We ran BEEF-vdW on rescaled rev-vdW-DF2 geometries on subsurface interstitial O under the Sc-terminated ScSi(010) surface (axes c < a < b, the most weakly bound atom of an adsorbed layer of 5.2 O atoms/nm² (3 per cell), with the others left on the surface, most stable site up to 2.15 Å deep) (remark: the same calculation in rev-vdW-DF2 missed its lab check on pure metals) and found that its E_rel with respect to O_ads is 0.50 eV. When subsurface interstitial O under the Si/Ti-terminated C54-TiSi2(131) surface (axes a < b < c, the most weakly bound atom of an adsorbed layer of 9.5 O atoms/nm² (7 per cell), with the others left on the surface, most stable site up to 2.15 Å deep) is calculated with BEEF-vdW on rescaled rev-vdW-DF2 geometries (remark: the same calculation in rev-vdW-DF2 missed its lab check on pure metals), the E_rel with respect to O_ads is 0.36 eV. When O absorbed interstitially just under the (10-10) surface of Ru (weakest-bound of 10 O_ads per cell (14.4 nm⁻²) taken to its lowest-energy O_sub site ≤ 2.15 Å deep, the rest remaining O_ads) is calculated with RPBE on rescaled rev-vdW-DF2 geometries (remark: the same calculation in rev-vdW-DF2 missed its lab check on pure metals; reference state: metastable, as a structure with a displaced host atom lies lower), the E_rel with respect to O_ads is 0.03 eV.